Computed values

## N_O defect near the interface between amorphous HfO₂ and the amorphous In₃GaZn₂O₈ beneath it, a-In₃GaZn₂O₈ side of interface 1, d = 2.6 Å
TASK results
remark: one site in one model; a metastable level in HSE06; the glass itself may hold the carrier; includes a wider rearrangement of the stack; the same calculation in HSE06 missed its lab check
Fermi level above the amorphous In₃GaZn₂O₈ VBM at which charge states +2 and +1 have equal formation energy: 0.84 eV
Fermi level above the amorphous In₃GaZn₂O₈ VBM at which charge states +1 and 0 have equal formation energy: 0.26 eV

## N on O's site with added H near the interface of amorphous Al2O3 on amorphous In3GaZn2O8, 6.9 Å into the amorphous In3GaZn2O8 from interface 1
HISS results
remark: one site in one model; a metastable level in HSE06; the same calculation in HSE06 missed its lab check
Fermi level above the amorphous In₃GaZn₂O₈ VBM at which charge states +1 and 0 have equal formation energy: 1.30 eV